formula, case, functional, remark, vertical ionization energy [eV], AIE (cation rearranges) [eV], electron affinity (vertical) [eV], electron affinity (adiabatic) [eV], vertical photodetachment energy of the anion [eV]
gaseous AsH(CF3), name: hydrido(trifluoromethyl)arsenic, ωB97M-V//ωB97X-D3(BJ), not checked against measurements, 9.78, 8.77, 1.79, 1.93, 2.02